Mg<sub>3</sub>V<sub>2</sub>O<sub>8</sub> (magnesium orthovanadate) in R-3m, no. 166, phosphorus on the oxygen site (3-fold site), substituted fraction x = 1/32 by PBEsol -> calculated highest occupied to lowest unoccupied eigenvalue gap 0.303 eV
tetragonal strontium hafnium oxide in I4/mcm, no. 140, cadmium on the strontium site, substituted fraction x = 1/8 by M08-HX (remark: doubtful: the cell's symmetry or starting geometry may have kept it from a lower structure) -> calculated highest occupied to lowest unoccupied eigenvalue gap 8.096 eV
TaSe2, Sb substituting for Ta in a sheet, 1 in 12 by HSE06 -> calculated highest occupied to lowest unoccupied eigenvalue gap 0.000 eV
baryte (barium sulphate), neutral vacant sulfur site, 48-atom supercell by GW (G₀W₀@r2SCAN) -> calculated highest occupied to lowest unoccupied eigenvalue gap 4.766 eV
In<sub>2</sub>Al<sub>2</sub>PSb<sub>3</sub> in P1, no. 1, tellurium on the antimony site (site 1 of 3), substituted fraction x = 1/12 by PBEsol -> calculated highest occupied to lowest unoccupied eigenvalue gap 0.000 eV
TiS<sub>3</sub> (titanium trisulphide) in P2<sub>1</sub>/m, no. 11, tungsten on the titanium site, substituted fraction x = 1/8 by HSE06+D3(BJ) -> calculated highest occupied to lowest unoccupied eigenvalue gap 0.646 eV
L12 Pd3Sn in Pm-3m, Pt substituting for Pd, 1 in 24 by r2SCAN -> calculated highest occupied to lowest unoccupied eigenvalue gap 0.000 eV
HfZrSn2Se8 in P3m1, Sb substituting for Se (site 7 of 8), 1 in 32 by rVV10 -> calculated highest occupied to lowest unoccupied eigenvalue gap 0.000 eV